Simulation summary

Task: estimate the r2SCAN ΔSCF on r2SCAN+rVV10 geometries result for a surface Hf atom (bonded to 6 O and H; 1.6 Å below the adsorbate-free surface's top heavy atom) beside the adsorbed product of the step O-Hf(NEtMe)3* → O-HfH(NEtMe)2* + MeN=CHMe (earlier: Hf(NEtMe)4 binds at O-H and loses NEtMe as HNEtMe) on monoclinic HfO2(-111) hydroxylated to 2.3 bridged and 2.3 terminal OH groups/nm² (0.76 nm⁻² coverage) (remark: its lab check passed, but had no case like this; its calibration, in a metal, may not carry over; the product may have lower forms; less sure for a transition metal in a compound).
Answer: EB(Hf 4f7/2) (adsorbate-free surface E_vac = 0, calibrated to one experimental line) 21.29 eV